DFT results

With PBEsol, we obtain for a slab cut parallel to the (001) plane of Co2Ag2Cu (roughly 11 angstroms thick, using the ordered phase's crystallographic axes, outermost silver atoms replaced by nickel) a nearest-neighbor distance averaged over all atoms of 2.406 Å, a thickness excluding van der Waals radii of 8.580 Å and a distance from a substituent to the closest unsubstituted atom of the slab of 2.364 Å.
Calculations on the Y2CrMoCSi2(010) surface [Cm] (slab thickness = 3.7 Å) with r2SCAN yield a nearest-neighbor distance averaged over all atoms of 2.170 Å, a geometric slab thickness excluding atomic radii of 2.135 Å and a min. internuclear distance of 1.857 Å.
Calculations on the (111) surface of Pd6Zn2B [Fm-3m] (9.1 Å film) with r2SCAN yield a nearest-neighbor distance averaged over all atoms of 2.189 Å, a geometric slab thickness excluding atomic radii of 6.903 Å and a min. internuclear distance of 2.026 Å.
Calculations on the SnS(001) surface [P4/nmm] (slab thickness = 11.5 Å) with PBEsol yield a nearest-neighbor distance averaged over all atoms of 2.577 Å, a geometric slab thickness excluding atomic radii of 8.834 Å and a min. internuclear distance of 2.575 Å.
With PBEsol, we obtain for a (100) film of RuB2 (about 10 Å thick, with Ir for the outermost Ru) a nearest-neighbor distance averaged over all atoms of 1.896 Å, a thickness excluding van der Waals radii of 8.554 Å and a distance from a substituent to the closest unsubstituted atom of the slab of 2.068 Å.
Calculations on the (100) surface of ZrPS [P4/nmm] (7.1 Å film) with r2SCAN yield a nearest-neighbor distance averaged over all atoms of 2.572 Å, a geometric slab thickness excluding atomic radii of 5.752 Å and a min. internuclear distance of 2.429 Å.
Calculations on the (10-10) surface of BaLaTe2 [R-3m] (4.0 Å film) with r2SCAN yield a nearest-neighbor distance averaged over all atoms of 3.173 Å, a geometric slab thickness excluding atomic radii of 3.613 Å and a min. internuclear distance of 2.986 Å.
With PBEsol, we obtain for the (001) surface of Pd2Ni [I4/mmm] (16.3 Å film) a nearest-neighbor distance averaged over all atoms of 2.561 Å, a geometric slab thickness excluding atomic radii of 14.26 Å and a min. internuclear distance of 2.547 Å.
Calculations on the Co(0001) surface [R-3m] (slab thickness = 14.7 Å) with r2SCAN yield a nearest-neighbor distance averaged over all atoms of 2.308 Å, a geometric slab thickness excluding atomic radii of 13.51 Å and a min. internuclear distance of 2.239 Å.
With PBEsol, we obtain for the In2Sn7(10-10) surface [P-31m] (slab thickness = 14.8 Å) a nearest-neighbor distance averaged over all atoms of 3.172 Å, a geometric slab thickness excluding atomic radii of 13.04 Å and a min. internuclear distance of 3.068 Å.
With HSE06, we obtain for the (11-20) surface of InBiTe2 [R3m] (11.0 Å film) a nearest-neighbor distance averaged over all atoms of 2.993 Å, a geometric slab thickness excluding atomic radii of 9.233 Å and a min. internuclear distance of 2.919 Å.
With PBEsol, we obtain for the Tb2B2C3(100) surface [Cmmm] (slab thickness = 5.0 Å) a nearest-neighbor distance averaged over all atoms of 1.727 Å, a geometric slab thickness excluding atomic radii of 3.433 Å and a min. internuclear distance of 1.333 Å.
With r2SCAN, we obtain for the Hf2CSe(11-20) surface [R3m] (slab thickness = 6.8 Å) a nearest-neighbor distance averaged over all atoms of 2.293 Å, a geometric slab thickness excluding atomic radii of 5.932 Å and a min. internuclear distance of 2.115 Å.
With HSE06, we obtain for the MgHgZn2S4(11-20) surface [R3m] (slab thickness = 7.8 Å) a nearest-neighbor distance averaged over all atoms of 2.339 Å, a geometric slab thickness excluding atomic radii of 6.545 Å and a min. internuclear distance of 2.252 Å.
With r2SCAN, we obtain for the Y2FeNiGe4(010) surface [Amm2] (slab thickness = 6.1 Å) a nearest-neighbor distance averaged over all atoms of 2.502 Å, a geometric slab thickness excluding atomic radii of 4.870 Å and a min. internuclear distance of 2.281 Å.
Calculations on the Pd2AsSe(001) surface [P21/c] (slab thickness = 11.4 Å) with r2SCAN yield a nearest-neighbor distance averaged over all atoms of 2.474 Å, a geometric slab thickness excluding atomic radii of 11.20 Å and a min. internuclear distance of 2.423 Å.
Calculations on the NdZnAsO(100) surface [P4/nmm] (slab thickness = 8.0 Å) with PBEsol yield a nearest-neighbor distance averaged over all atoms of 2.325 Å, a geometric slab thickness excluding atomic radii of 6.196 Å and a min. internuclear distance of 2.161 Å.
Calculations on the CeIrGe3(100) surface [I4mm] (slab thickness = 4.4 Å) with PBEsol yield a nearest-neighbor distance averaged over all atoms of 2.580 Å, a geometric slab thickness excluding atomic radii of 3.089 Å and a min. internuclear distance of 2.460 Å.
Calculations on the MgHg3Te4(11-20) surface [R3m] (slab thickness = 11.5 Å) with r2SCAN yield a nearest-neighbor distance averaged over all atoms of 2.785 Å, a geometric slab thickness excluding atomic radii of 9.774 Å and a min. internuclear distance of 2.737 Å.
With PBEsol, we obtain for the ZrNb4Mn5(101) surface [P4/mmm] (slab thickness = 6.0 Å) a nearest-neighbor distance averaged over all atoms of 2.548 Å, a geometric slab thickness excluding atomic radii of 5.956 Å and a min. internuclear distance of 2.370 Å.
Calculations on the MgAuZn2(100) surface [I4/mmm] (slab thickness = 10.1 Å) with r2SCAN yield a nearest-neighbor distance averaged over all atoms of 2.724 Å, a geometric slab thickness excluding atomic radii of 8.443 Å and a min. internuclear distance of 2.676 Å.
With r2SCAN, we obtain for the (10-10) surface of Hf2Zr7 [P-62m] (14.9 Å film) a nearest-neighbor distance averaged over all atoms of 2.994 Å, a geometric slab thickness excluding atomic radii of 12.55 Å and a min. internuclear distance of 2.925 Å.
Calculations on the (010) surface of AgAlS2 [Pna21] (7.9 Å film) with HSE06 yield a nearest-neighbor distance averaged over all atoms of 2.279 Å, a geometric slab thickness excluding atomic radii of 6.975 Å and a min. internuclear distance of 2.130 Å.
Calculations on the CuAuSn(100) surface [I4/mmm] (slab thickness = 4.1 Å) with r2SCAN yield a nearest-neighbor distance averaged over all atoms of 2.591 Å, a geometric slab thickness excluding atomic radii of 2.688 Å and a min. internuclear distance of 2.553 Å.